Computed values

When CdRb2Cl2Br2 in I4/mmm is calculated with HSE06, the minimum optical phonon frequency ω_min at the Γ point (imaginary modes negative) is 40.64 1/cm. We ran r2SCAN on Al2Ga2Sr2TeS7 in Cm (+1.2% uniaxial strain along [100]) and found that its static k value is 9. We ran N12 on Co2YCaGe2 in C2/m and found that its electronic density of states near the Fermi level (within about 0.4 eV) is 0.831 states/eV per atom. We ran PBEsol on Be2Li2PAs in P-6m2 and found that its elastic tensor component C13 is 14.36 GPa, its elastic tensor component C33 is 47.46 GPa, its elastic tensor component C44 is 23.80 GPa, its Hill-averaged Poisson ratio is 0.194, its polycrystalline longitudinal elastic wave velocity v_l is 6.454 km/s and its polycrystalline transverse sound velocity is 3.979 km/s. When spinel zinc indate is calculated with PBEsol, the birefringence (n_e − n_o) is 0.000. In the lab, Sc2O3 (Ia-3) shows a band gap of 6.0 eV (approximate). When B-type Sc2O3 in C2/m is calculated with HISS, the calculated E_g (direct) is 6.406 eV. When Cu2CdBaO4 in Cmmm is calculated with HISS, the calculated energy gap is 0.0 eV. We ran PBEsol on TiGeO4 in I-4m2 (-1.2% biaxial strain in the (001) plane) and found that its m_h* (harmonic average over directions) is 1.918 m_e, its strain energy E_s is 2.976 meV per atom and its average of the two in-plane principal stresses (tension taken as positive) is -3.646 GPa. When PtHgCl6 in C2/m (-1.5% uniaxial strain along [001]) is calculated with rVV10, the minimum optical phonon frequency ω_min at the Γ point (imaginary modes negative) is 43.27 1/cm. Experiment gives unstrained ZnO (P63mc) a band gap of 3.37 eV (300 K). We ran WC on zinc oxide (+4.5% shear strain between [1-100] and [11-20]) and found that its calculated E_g (direct) is 0.643 eV. When IrBaO2 in Cmcm is calculated with HSE06 (remark: doubtful: it includes the strain energy of another functional's geometry), the E_f is -1.6 eV/atom. We ran PBEsol+DMFT on TiTa2Si2 in P4/mbm and found that its maximum long-time d-shell magnetic moment in the paramagnetic phase is 0.057 μ_B, its largest instantaneous d-shell moment m_inst is 1.592 μ_B and its m*/m_band is 1.070.